Calculated properties

[r²SCAN+rVV10] amorphous ZrSiO4, reaction Si-O + NH3 → Si-NH2 + H-O of one molecule with one Si-O bond, at one 1.67 Å bond picked for a low transition state, with the attacked Si bonded to 4 O, and the leaving O to 1 Si and 2 Zr at angles of 98° and 105° to the bond, before the molecule comes (remark: a learned potential made the glass): partial charge of the attacked silicon from Bader analysis = 3.22 e, net atomic charge of the leaving O from Bader analysis = -1.48 e
[r²SCAN+rVV10] amorphous phase of Zn2SiO4, reaction Si-O + HCl → Si-Cl + H-O of one molecule with one Si-O bond, at one 1.61 Å bond picked for a low transition state, with the attacked Si bonded to 4 O, and the leaving O to 1 Si and 2 Zn at angles of 100° and 163° to the bond, in the product (remark: a learned potential made the glass; other bonds change too; the molecule splits at another bond first): partial charge of the attacked silicon from Bader analysis = 3.14 e, net atomic charge of the leaving O from Bader analysis = -1.28 e, AIM charge on the chlorine atom from the reactant molecule = -0.75 e, Bader charge on the transferred H atom = 0.63 e
[r²SCAN+rVV10] SiOₓ glass (x = 1.75, simulated as Si40O70), reaction Si-O + HBr → Si-Br + H-O of one molecule with one Si-O bond, at one 1.63 Å bond picked for a low transition state, with the attacked Si bonded to 3 O and 1 Si, and the leaving O to 2 Si at an angle of 129° to the bond, with the molecule beside it, before it reacts (remark: the glass is a bond-switching model): partial charge of the attacked silicon from Bader analysis = 2.44 e, net atomic charge of the leaving O from Bader analysis = -1.63 e, AIM charge on the bromine atom from the reactant molecule = -0.11 e, Bader charge on the transferred H atom = 0.14 e
[r²SCAN+rVV10] silicon-rich hydrogenated amorphous silicon nitride (SiN:H) with 13% H (modelled as Si52N56H16), reaction Si-H + HCl → Si-Cl + H2 of one molecule with one Si-H bond, at one 1.48 Å bond picked as typical, with the attacked Si bonded to 1 H and 3 N, and the leaving H to 1 Si, in the product (remark: the glass is a bond-switching model): partial charge of the attacked silicon from Bader analysis = 3.06 e, AIM charge on the chlorine atom from the reactant molecule = -0.76 e
[r²SCAN+rVV10] amorphous hydrogenated silicon with 10 at.% hydrogen content (simulated as H12Si108), reaction Si-H + H2S → Si-SH + H2 of one molecule with one Si-H bond, at one 1.49 Å bond picked for a low transition state, with the attacked Si bonded to 1 H and 3 Si, and the leaving H to 1 Si, with the molecule beside it, before it reacts (remark: a learned potential made the glass): partial charge of the attacked silicon from Bader analysis = 0.67 e, net atomic charge of the leaving H from Bader analysis = -0.62 e, AIM charge on the sulfur atom from the reactant molecule = 0.02 e, Bader charge on the transferred H atom = -0.01 e
[r²SCAN+rVV10] a-SiCN:H with 21 at.% H (modeled as Si46N32C26H28), reaction Si-N + HCl → Si-Cl + H-N of one molecule with one Si-N bond, at one 1.73 Å bond picked as typical, with the attacked Si bonded to 2 N and 2 C, and the leaving N to 3 Si at angles of 121° and 122° to the bond, at the transition state (remark: the glass is a bond-switching model; the attacked bond doesn't fully break): partial charge of the attacked silicon from Bader analysis = 2.90 e, net atomic charge of the leaving N from Bader analysis = -2.15 e, AIM charge on the chlorine atom from the reactant molecule = -0.58 e, Bader charge on the transferred H atom = 0.40 e
[r²SCAN+rVV10] fluorinated silica glass (SiOF) at 7 at.% F (simulated as Si36F8O68), reaction Si-O + H2S → Si-SH + H-O of one molecule with one Si-O bond, at one 1.62 Å bond picked as typical, with the attacked Si bonded to 4 O, and the leaving O to 2 Si at an angle of 142° to the bond, at the transition state (remark: the glass is a bond-switching model): partial charge of the attacked silicon from Bader analysis = 3.20 e, net atomic charge of the leaving O from Bader analysis = -1.54 e, AIM charge on the sulfur atom from the reactant molecule = -0.49 e, Bader charge on the transferred H atom = 0.52 e
[r²SCAN+rVV10] Si42C10O64 model of amorphous silicon oxycarbide containing 9 at.% carbon and no hydrogen, reaction Si-O + H2S → Si-SH + H-O of one molecule with one Si-O bond, at one 1.68 Å bond picked for a low transition state, with the attacked Si bonded to 3 O and 1 C, and the leaving O to 2 Si at an angle of 125° to the bond, at the transition state (remark: the glass is a bond-switching model): partial charge of the attacked silicon from Bader analysis = 2.99 e, net atomic charge of the leaving O from Bader analysis = -1.52 e, AIM charge on the sulfur atom from the reactant molecule = -0.37 e, Bader charge on the transferred H atom = 0.41 e
[r²SCAN+rVV10] organosilicate glass (SiCOH) with CH3/Si = 1/3 (Si30C10O55H30 model), reaction Si-CH3 + H2S → Si-SH + CH4 of one molecule with one Si-CH3 bond, at one 1.84 Å bond picked for a low transition state, with the attacked Si bonded to 3 O and 1 C, and the leaving C to 3 H and 1 Si at angles of 109°, 111° and 112° to the bond, at the transition state (remark: the glass is a bond-switching model): partial charge of the attacked silicon from Bader analysis = 3.14 e, net atomic charge of the leaving C from Bader analysis = -0.60 e, AIM charge on the sulfur atom from the reactant molecule = -0.48 e, Bader charge on the transferred H atom = 0.17 e
[r²SCAN+rVV10] amorphous phase of Si2N2O, reaction Si-N + H2S → Si-SH + H-N of one molecule with one Si-N bond, at one 1.87 Å bond picked for a low transition state and for a low product, with the attacked Si bonded to 1 O and 3 N, and the leaving N to 3 Si at angles of 89° and 153° to the bond, in the product (remark: a learned potential made the glass): partial charge of the attacked silicon from Bader analysis = 3.04 e, net atomic charge of the leaving N from Bader analysis = -2.02 e, AIM charge on the sulfur atom from the reactant molecule = -0.61 e, Bader charge on the transferred H atom = 0.46 e
[r²SCAN+rVV10] porous OSG (SiCOH) network of composition Si27C18O45H54 with three Si atoms for every two methyl groups, reaction Si-O + CH3OH → Si-OCH3 + H-O of one molecule with one Si-O bond, at one 1.62 Å bond picked as typical, with the attacked Si bonded to 3 O and 1 C, and the leaving O to 2 Si at an angle of 150° to the bond, before the molecule comes (remark: the glass is a bond-switching model): partial charge of the attacked silicon from Bader analysis = 3.16 e, net atomic charge of the leaving O from Bader analysis = -1.64 e
[r²SCAN+rVV10] BPSG with an atomic ratio B:P:Si = 3:2:14 (modeled as Si28B6P4O75), reaction Si-O + CH3OH → Si-OCH3 + H-O of one molecule with one Si-O bond, at one 1.6 Å bond picked as typical, with the attacked Si bonded to 4 O, and the leaving O to 2 Si at an angle of 138° to the bond, at the transition state (remark: the glass is a bond-switching model; a higher saddle may lie on the way): partial charge of the attacked silicon from Bader analysis = 3.26 e, net atomic charge of the leaving O from Bader analysis = -1.53 e, AIM charge on the oxygen atom from the reactant molecule = -1.32 e, Bader charge on the transferred H atom = 0.64 e